formula & case & theory & remark & Ge dissolution energy from rutile-phase GeO2, with monoclinic HfO2 as by-product [eV per Ge] & magnitude of the dopant-induced change in the vacuum potential step across the slab [eV] \\
\hline
freestanding Hf0.5Zr0.5O2 membrane with (-111) faces and 6 cation layers, derived from the monoclinic P21/c polymorph & Hf and Zr in alternate planes, bare, doped with 1 Ge for Hf per 44 Å² cell, dopants in the middle layers & PBEsol on r2SCAN+rVV10 geometries & not checked against measurements & 1.026 & 0.02 \\